formula, case, theory, remark, combined Bader charge at the saddle point of the atoms originally in the gas phase [e], "net Bader charge on the atoms originating from the gas, with the products adsorbed [e]"
low-quartz SiO2 (0001) surface covered with geminal silanols at 9.7 OH groups per nm², "etch step (*O)2SiF2 + CF2(g) → (*O)SiF2-CF2-*O (CF2 inserting into the Si-O back bond), 1.44 nm² cell", r2SCAN+rVV10, charges from the smooth valence density, -0.18, -0.13